baddeleyite-type NbNO (space group P2<sub>1</sub>/c, monoclinic) by DFT-LDA → formation energy per atom -2.20 eV atom⁻¹